Calculated properties

Ga₂InP₃ in Pmm2, on the lattice of InGa2As3 / HISS / theoretical minimum vertical band gap: 1.610 eV
CsFH₂Sr in P4/mmm, at 0.5 GPa / DFT (r2SCAN) / theoretical minimum vertical band gap: 3.148 eV
AlAs₃Ga₂ in P3m1, at 4 GPa / DFT (r2SCAN) / theoretical minimum vertical band gap: 1.586 eV
Ca2ScBiO6 in R-3 / DD-RSH-CAM / theoretical minimum vertical band gap: 5.300 eV
LuMg₂NbO₆ in R3 / optB86b-vdW / theoretical minimum vertical band gap: 3.752 eV
BiGaMg₂O₆ in R3 / hybrid DFT (HSE06) / theoretical minimum vertical band gap: 3.001 eV
AsCa₂PS₆ in R3, +1% biaxial strain in the (0001) plane, other dimensions held / HSE06+D3 / theoretical minimum vertical band gap: 3.546 eV / E_strained − E_unstrained: 1.025 meV atom⁻¹ / ⟨σ∥⟩ (tension positive): 0.789 GPa
ordered Mg₀.₇₅Hg₀.₂₅Se in R-3m / hybrid DFT (HSE06) / theoretical minimum vertical band gap: 1.328 eV
BaINaO₆Sr in R3 / hybrid DFT (HSE06) / theoretical minimum vertical band gap: 4.070 eV
ordered ZnSe₀.₅Te₀.₅ in P-4m2, +1.5% uniaxial strain along [001], other dimensions held / DFT (r2SCAN) / theoretical minimum vertical band gap: 1.413 eV [expt.: unstrained ZnSe0.5Te0.5 (alloy, F-43m): band gap 2.12 eV]
BiBr₃Cl₃Li₂Rb in P1, +0.5% biaxial strain in the (100) plane / DFT (r2SCAN) / theoretical minimum vertical band gap: 4.074 eV
AuCuK₂Te₂ in C2/m / hybrid DFT (HSE06) / theoretical minimum vertical band gap: 2.266 eV
LiNbO3-type LiO₃Ta, -1.5% uniaxial strain along [0001] / mBJ / theoretical minimum vertical band gap: 5.209 eV [expt.: unstrained LiO3Ta (R3c): smallest direct gap 4.9 eV (298 K)]
Ga₂SSe₂ in Cm / hybrid DFT (HSE06) / theoretical minimum vertical band gap: 1.738 eV
RbNaZnS2 in C2/c, +3.6% shear strain between [010] and [100] / r²SCAN+D3(BJ) / theoretical minimum vertical band gap: 2.981 eV
C₆HfSi₅ in R3, +1.5% biaxial strain in the (0001) plane / rMS-RPBEl / theoretical minimum vertical band gap: 2.314 eV